Calculated properties

With HSE06, we obtain for In8N5P3 in P3m1 a formation enthalpy of 0.08 eV/atom. Calculations on VPdNi2Ge2 in P4mm (at 10 GPa) with PET-OMAD-S (machine-learned potential) yield a volume of 12.5 Å^3/atom. With HSE06, we obtain for Na2HgTe2 in I4/mmm a formation enthalpy of -0.70 eV/atom. Calculations on Sc3InN4 in Pmmm with HSE06 yield a computed bandgap energy of 1.78 eV. With r2SCAN, we obtain for Ga2BP3 in P3m1 (-1.2% [0001] uniaxial strain) a unit cell dimension a of 3.656 Å, a c lattice constant of 8.922 Å, a volumetric mass density of 3.910 g/cm³, an average distance from each atom to its closest neighbor of 2.156 Å, a minimum distance from P to its nearest neighbors of 1.948 Å and a first-shell P bond distance (max.) of 2.328 Å. Calculations on Zr4Ta4SiGe3 in Amm2 with MACE-MPA-0 (machine-learned potential) yield a volume of 18.7 Å^3/atom. With HSE06, we obtain for ZnGaAlO4 in I-4 a volumetric mass density of 4.286 g/cm³, an average distance from each atom to its closest neighbor of 1.811 Å, a unit cell dimension a of 4.495 Å, a c lattice constant of 8.669 Å and an average nearest-neighbor distance around O (CN = 3) of 1.866 Å. Calculations on WMo2 in P-1 (biaxially strained by -3% in the (010) plane) with EAM (force field) (remark: without LO-TO splitting) yield a highest-frequency Γ mode without LO–TO splitting of 290 1/cm.